{"formula": "lithium hafnium chloride", "sg": "#148", "xc": "optB88-vdW", "volume per atom [Å3/atom]": 22.0}
{"formula": "intermetallic BaGa", "sg": "#166", "xc": "HISS", "theoretical band gap [eV]": 0.00}
{"formula": "intermetallic WMo₂CoRu", "sg": "#42", "xc": "PBEsol+DMFT", "maximum long-time d-shell magnetic moment in the paramagnetic phase [μ_B]": 0.447, "maximum equal-time d-shell moment [μ_B]": 1.760, "quasiparticle mass enhancement 1/Z": 1.379}
{"formula": "indium scandium oxide (InScO₃)", "sg": "#161", "xc": "DFT-LDA", "formation enthalpy [eV per atom]": -2.88}
{"formula": "GeH", "sg": "R-3m", "case": "on the lattice of SiH", "xc": "PBE0", "theoretical smallest direct gap [eV]": 3.254}
{"formula": "Cu₂MnSiSe₄", "sg": "#121", "xc": "rMGGAC", "magnetic moment per atom [μB/atom]": 0.62}
{"formula": "zinc blende magnesium telluride", "case": "+2% uniaxial strain along [001]", "xc": "r2SCAN meta-GGA", "strain energy E_s [meV atom⁻¹]": 1.003, "applied uniaxial stress (σ > 0 for tension) [GPa]": 0.492}
{"formula": "SrLaAgSeTe2", "sg": "Cmcm", "xc": "BLYP", "theoretical band gap [eV]": 1.34}